First-principles data

With GGA-PBEsol, we obtain for PbTiO3 (lead titanium oxide) (space group #11) a calculated band gap of 3.0 eV.
With HSE, we obtain for AlBP2 (space group #156) (uniaxially strained by -1% along [11-20]) a calculated band gap of 1.1 eV.